LDA gives the (110) facet of C49 TiSi2 [Cmcm, orthorhombic] (film thickness 17.0 Å) a near-Fermi-level density of states (DOS, window half-width ≈ 0.2 eV) of 0.359 states/eV per atom.

r²SCAN gives the (010) surface of CuPS [Pnma] (5.3 Å film) a specific surface energy of 0.47 J/m².

rMS-RPBEl gives the (110) facet of SrLaCoH6 [F-43m, cubic] (film thickness 10.3 Å) a near-Fermi-level density of states (DOS, window half-width ≈ 0.2 eV) of 0.196 states/eV per atom, a spin polarization near E_F of 81.57 % and a maximum local spin moment of 1.273 μ_B.

PET-OMat-S (machine-learned potential) gives Li2PbMnCl6 [R-3, rhombohedral] an atomic volume of 24.6 Å³ per atom.

WC gives the neutral V_{Mg} defect (next to 3 Rh) in Ba4Mg2RhCu [P-6m2, hexagonal] (32-atom supercell, elemental reference states) (remark: doubtful: it includes the strain energy of another functional's geometry) an E_f of 1.41 eV.

HSE06+D3(BJ) gives a sheet of WMoS3Se [C2/m] (3 layers) a computed minimum direct band gap of 1.958 eV and a m_h* (harmonic average over directions) of 0.768 m_0.

SevenNet-l3i5 (machine-learned potential) gives NaAgF2 [C2/m, monoclinic] a VRH shear modulus G of 7.58 GPa, a Young's modulus (Voigt–Reuss–Hill average) of 21.28 GPa, a ν_H of 0.404, a polycrystalline P-wave velocity of 3.301 km s⁻¹, a transverse sound velocity v_t of the polycrystalline aggregate of 1.325 km s⁻¹ and a Debye temperature from elastic constants of 176.5 K.

GGA-PBEsol predicts that InAl2B [C2/m, monoclinic] has a compression modulus of 58 GPa.

HSE predicts that the (010) surface of Sn2Si5C [Cm] (3.9 Å film) has a computed minimum direct band gap of 0.967 eV.

r²SCAN+SOC predicts that the neutral Pd_{Pt} defect in Sc2PtPd [P4/mmm, tetragonal] (32-atom supercell, elemental reference states) has an E_f of 0.75 eV.

GGA-PBEsol predicts that MgZnPb6S8 [P-1] has an atomic volume of 23.5 Å³ per atom.

HSE gives Cu2MnZrS4 [Fmm2, orthorhombic] a computed width of the largest electronic gap close to E_F of 2.298 eV, a computed energy separation between the highest filled and lowest empty states of 2.298 eV and a maximum local spin moment of 4.286 μ_B.

r²SCAN gives the (110) facet of Sc5IrZn4 [P4/mmm, tetragonal] (film thickness 9.3 Å) a computed energy gap of 0.00 eV.

r²SCAN gives the (010) facet of InAlBSb3 [Cm, monoclinic] (film thickness 6.2 Å) an E_vac − E_CBM of 4.65 eV.

MS1 gives LaRh2SbAs [P4/nmm, tetragonal] (remark: doubtful: it includes the strain energy of another functional's geometry) an enthalpy of formation of -1.04 eV/atom.

HSE predicts that CoAg3Zn4 [P4/mmm, tetragonal] (remark: doubtful: it includes the strain energy of another functional's geometry) has an enthalpy of formation of 0.04 eV/atom.